First-principles data

[r2SCAN+U] Fe3Pu(BO3)4 [C2]: energy above hull = 20 meV/atom, density = 5.27 g/cm³
[r2SCAN+U] trigonal MgPaPuO6 [P-31c]: energy above hull = 101 meV/atom, density = 8.20 g/cm³